Computed values

Formula & Symmetry & Case & Functional & Result \\
\hline
Fe$_3$Co$_2$Rh$_3$ & R$\bar{3}$m & - & r2SCAN & highest magnetic moment on any atom 3.33 μ_B; saturation magnetization 1.87 T; magnitude of the spin polarization at the Fermi level 70 %; energy gain of the FM state over the most stable alternative spin configuration 111 meV per magnetic atom \\
MgNb$_6$O$_{16}$ & P1 & spin-unpolarized & r2SCAN & G-modulus 65.3 GPa; E-modulus 171 GPa \\